Computed values

1. cubic intermetallic VWTaRu in F-43m: HSE06 (remark: doubtful: it includes the strain energy of another functional's geometry) formation enthalpy -0.10 eV atom⁻¹